Calculated properties

Zn₂BeS₃ (P3m1), under 1 GPa pressure / PBEsol (remark: without LO-TO splitting) / top zone-centre optical mode: 593 cm⁻¹
ZnNi₂Pt (I4̄m2) / r²SCAN / density ρ: 12.61 g/cm³ / mean nearest-neighbour distance: 2.583 Å / unit cell dimension a: 3.731 Å / lattice parameter c: 7.146 Å / mean distance d_avg of the 12 nearest atoms from the Zn site: 2.602 Å